SnC (space group P3m1) by PET-OMAD-S (machine-learned potential) → volume 15.9 Å³ per atom
NbZr₅ (space group Pmmm) by DFT-LDA → volume 20.8 Å³ per atom